Within HSE06, C14H10CuO4 [P21/c] is found to have a calculated band gap of 3.01 eV.